compound  space group  case  method  remark  result  expt.
YMgNS  P4/mmm  -  HSE06  -  calculated E_gap 1.78 eV  -
TiSnO3  P21/m  -  PET-MAD-S 1.6 (machine-learned potential)  -  GH 24.45 GPa; E_VRH 59.41 GPa; Poisson's ratio (Hill) 0.215; longitudinal sound velocity vl (polycrystalline) 3.719 km s⁻¹; polycrystalline shear wave velocity 2.241 km s⁻¹; θD from the mean sound velocity 301.6 K  -
ScSnIO6  P312  -  HSE06  -  calculated smallest valence-to-conduction band gap at the same k-point 2.700 eV  -
Mo2W3Ta  Cmm2  -  HSE06  -  volume per atom 16.0 A^3/atom  -
AlRbSi  P-6m2  -  TASK  doubtful  electron effective mass m* 0.35 m₀  -
InCu  P63/mmc  -3% strain applied along the [1-100] axis  r2SCAN+D3(BJ)  -  volume per atom 18.1 A^3/atom  -
Si5CGe4  I-4m2  -  r2SCAN  without LO-TO splitting  highest phonon wavenumber at q = 0 (without LO–TO splitting) 557 cm-1  -
AuPt5  P4/mmm  -  r2SCAN  -  300 K lattice-scattering resistivity in the basal plane 13.28 μΩ cm; c-axis electron-phonon resistivity at 300 K 18.00 μΩ cm; EPC constant λ 0.527; electronic mean free path at T = 300 K 6.337 nm  -
Na3OI  Pm-3m  -  HSE06+BSE  -  binding energy of the lowest Q = 0 exciton 0.496 eV; lowest bright exciton energy 2.948 eV; n_BSE(589 nm) 2.152  -
Y2Na2S2TeSe  Amm2  -  r2SCAN  -  volume per atom 25.2 A^3/atom  -
ordered NI0.25Br0.75Cl  P-1  -  PET-OMat-S+D3(BJ) (machine-learned potential)  -  volume per atom 28.9 A^3/atom  -
Nb2TaC3  P-62c  -  LDA  doubtful: it includes the strain energy of another functional's geometry  mixing energy relative to TaC and NbC in the P-62m structure -14.00 meV per atom  -
CuAl  P21/m  -  LDA  -  near-Fermi-level density of states (DOS, window half-width ≈ 0.4 eV) 0.262 states/eV per atom  -
B3As2Sb  Imm2  -  r2SCAN  -  calculated smallest valence-to-conduction band gap at the same k-point 1.569 eV  -
SnCdPAs  R3m  -  PET-OMAD-S (machine-learned potential)  -  C44 14.54 GPa; Poisson's ratio (Hill) 0.329; longitudinal sound velocity vl (polycrystalline) 3.897 km s⁻¹; polycrystalline shear wave velocity 1.966 km s⁻¹; θD from the mean sound velocity 219.6 K  -
Si3CGe2  I-4m2  -3.6% uniaxial strain along [110]  LDA  -  volume per atom 16.2 A^3/atom  -
GaAlAs2  Cm  -  HISS  -  volume per atom 22.6 A^3/atom  -
SnCd2S3  Immm  -  HSE06  doubtful  calculated E_gap 0.29 eV  -
Ag2CO3 (disilver carbonate)  P21/m  under 8 GPa pressure  HSE06  -  calculated E_gap 1.99 eV  Ag2CO3 (monoclinic, P21/m) at ambient pressure: band gap 2.5 eV
B3AlAsSb3  R3m  -  r2SCAN  -  frequency of the lowest Γ-point optical mode (negative values denote imaginary frequencies) 51.34 cm-1  -
GaZn3Sr  I4mm  -  PET-OMat-S (machine-learned potential)  without LO-TO splitting  highest phonon wavenumber at q = 0 (without LO–TO splitting) 170 cm-1  -
Ta2MgSe6  Imm2  -  MACE-MPA-0 (machine-learned potential)  -  volume per atom 24.9 A^3/atom  -
BeNaAgSiSe4  I-4  -  HSE06  -  calculated E_gap 2.61 eV  -
CuNaFrPo2  I-4m2  -  r2SCAN  -  volume per atom 34.9 A^3/atom  -